DFT results

Li2CrO4 in R-3 by r2SCAN+U → shear modulus 18 GPa, Young's modulus (Y) 47 GPa
tetragonal YHfSb in P4/nmm, no. 129 by r2SCAN meta-GGA → shear modulus 47 GPa, Young's modulus (Y) 119 GPa
rhombohedral HfNb3O6 in R-3, no. 148 by r2SCAN meta-GGA → shear modulus 69 GPa, Young's modulus (Y) 181 GPa
orthorhombic YAl3C3 in Pbca, no. 61 by r2SCAN meta-GGA → shear modulus 146 GPa, Young's modulus (Y) 339 GPa
orthorhombic Gd3NTe3 in Pnma, no. 62 by r2SCAN meta-GGA → shear modulus 23 GPa, Young's modulus (Y) 60 GPa
Y3Al4Si5 in R-3m by r2SCAN meta-GGA → shear modulus 48 GPa, Young's modulus (Y) 120 GPa
orthorhombic Li6Ba8Mg2NF23 in Pmmn, no. 59 by r2SCAN meta-GGA → shear modulus 48 GPa, Young's modulus (Y) 120 GPa
rhombohedral BaSb2(PO4)4 in R-3, no. 148 by r2SCAN+rVV10 → shear modulus 49 GPa, Young's modulus (Y) 113 GPa
monoclinic Li2In3Zr10N15 in C2, no. 5 by r2SCAN meta-GGA → shear modulus 122 GPa, Young's modulus (Y) 307 GPa
monoclinic nickel nitrate in C2/c, no. 15 by r2SCAN+U+rVV10 → shear modulus 8 GPa, Young's modulus (Y) 22 GPa
tetragonal GeMoO5 in P4/n, no. 85 by r2SCAN+rVV10 → shear modulus 47 GPa, Young's modulus (Y) 109 GPa
tetragonal BaTiN2 in P4/nmm, no. 129 by DFT (PBEsol) → shear modulus 48 GPa, Young's modulus (Y) 127 GPa